Crystal; System; Method; Zero-point vibrational energy (ZPVE) [eV]
gaseous AlMe2(NH2)⁺; doublet, cation of: amidodimethylaluminium; ωB97X-D3(BJ); 2.597
gaseous Si(iBu)Cl2⁻; singlet, anion of: dichloro(isobutyl)silicon; ωB97X-D3(BJ); 3.401